Relaxed structures from a DFT study of In on Ga's site next to Mg on Ga's site in Ga2O3 (C2/m); on the Ga site with 6 O at a mean 2.00 Å and the Ga site with 6 O at a mean 2.00 Å

They can include metastable forms, forms that only their symmetry keeps from distorting, and reference structures, such as a clean host or a free molecule. Many lattices were held, and may come from another functional. Learned potentials proposed many of the starting structures, and made any amorphous part.

A supercell with the defect (66 Ga, 1 In, 1 Mg and 102 O atoms, charge +1, net moment 2 μB), relaxed in HSE06:
170
Lattice="-3.3507 -4.5598 -11.2842 -1.3888 -12.1593 5.641 -10.8679 6.0797 -5.6454" pbc="T T T"
Ga -13.528 1.518 -15.265
O -13.037 -4.576 -13.503
O -13.078 -1.519 -13.494
O -13.069 1.519 -13.492
Ga -10.177 -3.049 -12.947
Ga -10.187 -0.014 -12.932
O -9.188 -4.568 -12.677
O -9.194 -1.53 -12.661
Ga -13.384 -6.093 -12.343
Ga -13.39 -3.052 -12.344
Ga -13.414 0 -12.333
O -11.504 -6.096 -11.663
O -5.386 -4.562 -11.654
O -11.518 -3.04 -11.658
O -11.528 -0.002 -11.644
O -13.562 -7.608 -10.938
O -7.433 -6.081 -10.933
O -13.568 -4.562 -10.935
O -7.446 -3.049 -10.928
O -13.572 -1.523 -10.931
Ga -11.686 -4.543 -10.255
Ga -5.543 -3.053 -10.255
Ga -11.711 -10.649 -10.2
Ga -11.686 -7.589 -10.217
Ga -5.549 -6.084 -10.228
Ga -11.688 -1.509 -10.242
Ga -11.698 1.522 -10.234
O -9.761 -7.607 -9.874
O -3.638 -6.083 -9.916
O -9.784 -4.543 -9.947
O -9.778 -1.507 -9.923
O -9.787 1.516 -9.914
Ga -8.787 -6.053 -9.66
Ga -8.781 -9.155 -9.647
Ga -8.792 -3.029 -9.634
Ga -8.784 0.005 -9.64
O -12.047 -12.168 -9.062
O -12.064 -9.128 -9.089
O -5.89 -7.607 -9.066
O -12.052 -6.057 -9.108
O -5.871 -4.556 -9.093
O -12.033 -3.027 -9.088
O -5.893 -1.536 -9.096
O -12.044 0.008 -9.079
O -12.029 3.045 -9.075
O -8.333 -12.206 -7.853
O -8.29 -9.271 -7.904
O -8.265 -5.933 -7.914
O -8.356 -2.99 -7.857
O -8.319 0.036 -7.869
Ga -5.408 -10.67 -7.331
Ga -11.641 -9.146 -7.313
Ga -5.384 -7.626 -7.303
Ga -11.643 -6.041 -7.325
Ga -5.442 -4.545 -7.318
Ga -11.571 -3.02 -7.316
Ga -5.419 -1.511 -7.336
Ga -11.561 0.022 -7.314
Ga -11.566 3.049 -7.305
O -10.731 -7.594 -7.064
O -4.421 -12.188 -7.035
O -10.601 -10.64 -7.022
O -4.422 -9.157 -7.015
O -4.465 -6.07 -6.991
O -10.602 -4.551 -7.028
O -4.45 -3.029 -7.008
O -10.586 -1.5 -7.019
O -10.564 1.539 -7.029
O -10.568 4.567 -7.035
Ga -8.671 -13.712 -6.692
Ga -8.684 -10.709 -6.702
In -8.688 -7.593 -6.707
Ga -8.683 -4.501 -6.689
Ga -2.551 -3.04 -6.685
Ga -8.682 -1.472 -6.723
Ga -8.657 1.541 -6.696
O -6.769 -13.698 -6.014
O -6.751 -10.702 -6.034
O -12.937 -9.133 -5.99
O -6.671 -7.701 -5.965
O -12.934 -6.068 -5.991
O -6.773 -4.451 -6.029
O -6.772 -1.473 -6.049
O -6.77 1.537 -6.016
O -8.83 -12.178 -5.292
O -2.713 -4.559 -5.279
O -8.827 -3.018 -5.27
O -2.721 -1.524 -5.274
O -8.827 0.014 -5.298
O -8.831 3.046 -5.287
O -8.805 -9.206 -5.212
O -8.847 -5.97 -5.232
Ga -6.878 -9.24 -4.703
Mg -6.882 -6.058 -4.745
Ga -6.913 -2.937 -4.732
Ga -6.922 -12.199 -4.609
Ga -13.083 -7.6 -4.596
Ga -6.94 0.031 -4.609
Ga -6.955 3.039 -4.573
O -5.019 -15.196 -4.278
O -5.009 -12.166 -4.278
O -11.154 -7.604 -4.289
O -11.187 -4.539 -4.261
O -11.155 -1.513 -4.272
O -5.034 -0.002 -4.282
O -11.15 1.518 -4.274
O -5.022 -9.116 -4.221
O -5.01 -6.082 -4.18
O -5.053 -3.063 -4.235
Ga -4.024 -13.684 -3.981
Ga -4.02 -10.648 -3.973
Ga -10.192 -9.135 -3.97
Ga -4.011 -7.591 -3.967
Ga -10.21 -6.059 -3.989
Ga -4.018 -4.572 -3.963
Ga -10.182 -3.031 -3.988
Ga -4.054 -1.525 -3.976
Ga -10.159 0.001 -3.989
Ga -10.168 3.039 -3.986
O -7.244 -10.669 -3.457
O -7.269 -1.508 -3.475
O -7.217 -4.487 -3.355
O -7.295 1.523 -3.437
O -7.233 -7.655 -3.348
O -3.575 -13.681 -2.203
O -3.563 -10.647 -2.201
O -9.673 -9.088 -2.214
O -3.562 -7.607 -2.19
O -9.657 -6.077 -2.228
O -3.561 -4.546 -2.191
O -9.661 -3.07 -2.227
O -3.577 -1.523 -2.212
O -3.588 1.505 -2.215
Ga -6.825 -10.643 -1.68
Ga -6.835 -1.515 -1.696
Ga -6.776 -7.61 -1.488
Ga -6.778 -4.542 -1.496
O -5.832 -12.154 -1.383
O -5.816 -9.134 -1.37
O -5.812 -6.075 -1.383
O -11.954 -4.571 -1.393
O -5.82 -3.018 -1.356
Ga -3.926 -0.008 -1.055
Ga -3.936 -12.162 -1.041
Ga -3.899 -9.127 -1.044
Ga -10.064 -7.587 -1.047
Ga -3.878 -6.078 -1.05
Ga -10.058 -4.563 -1.047
Ga -3.897 -3.03 -1.043
O -2.031 -9.11 -0.358
O -2.021 -6.069 -0.361
O -2.023 -3.035 -0.351
O -8.18 -7.594 -0.332
O -8.17 -4.566 -0.329
O -10.228 -6.086 0.349
O -4.1 -10.63 0.363
O -4.094 -7.592 0.361
O -4.088 -4.561 0.352
Ga -2.197 -7.604 1.044
Ga -2.222 -10.636 1.055
Ga -2.193 -4.562 1.053
O -6.437 -6.104 1.33
O -6.429 -9.119 1.357
Ga -5.44 -10.64 1.655
Ga -5.426 -7.61 1.664
O -2.548 -12.163 2.206
O -2.559 -9.115 2.206
O -2.531 -6.089 2.193
Ga -2.094 -12.16 3.976
Ga -2.082 -9.133 3.972
